1. Cu(111) (clean surface), W atom (bonded to 5 Cl, and to 3 Cu of the surface) of intact adsorbed WCl5, θ = 1.14 nm⁻²: r2SCAN+rVV10 (remark: may be in another magnetic state) shortest W–Cl bond length 2.30 angstrom, largest bond length d(W–Cl) 2.51 angstrom, length of the shortest bond from tungsten to surface copper 2.55 angstrom, longest W–Cu bond length to the surface 2.91 angstrom, height above the topmost non-hydrogen atom of the adsorbate-free surface 2.3 angstrom